Crystal	Space group	Functional	Frequency of the lowest Γ-point optical mode (negative values denote imaginary frequencies) [cm⁻¹]
anatase TiO2	I41/amd	HSE06+D3(BJ)	153.9